ThCr2Si2-type ScCo$_{2}$Si$_{2}$ (100), 5.6 Å thick layer; DFT-LDA; density of electronic states g(E) within roughly 0.2 eV on either side of the Fermi level: 0.772 states/eV per atom
SrAuSi$_{3}$ (100) in I4mm, no. 107, 4.5 Å thick layer; DFT (PBE); WF: 4.0 eV